| Formula | Symmetry | System | Theory | Remark | Result |
|---|---|---|---|---|---|
| LaRu2As2 | I4/mmm | - | PBE | - | volume per atom 19.2 Å³ per atom |
| Ca2GaVO6 | Fm-3m | - | PBE+U | - | formation energy -2.74 eV atom⁻¹ |
| BeZn3S4 | P3m1 | +2% biaxial strain in the (11-20) plane | PBEsol | - | computed VBM–CBM gap 2.29 eV |
| Cd3SSe2 | Cm | -1.5% [001] uniaxial strain | PBEsol | - | m_e* 0.07 m0 |
| WGeSi | Cm | -3% [010] uniaxial strain | r2SCAN | - | maximum first-shell Si–neighbour separation r_max 2.744 Å; average lateral strain 0.650 % |
| SrCaNCl | R3m | - | PBE+D3 | - | m_e* 0.60 m0 |
| CsGeI2Br | Pmmm | under biaxial strain of +2% in the (001) plane, other dimensions fixed | PBEsol | - | mean nearest-neighbor separation 3.109 Å; d_min(Cs–first shell) 3.986 Å; maximum first-shell Cs–neighbour separation r_max 4.850 Å |
| Al3B3N5As | Amm2 | - | rev-vdW-DF2 | doubtful | hole effective mass (harmonic mean over directions) 1.194 m0 |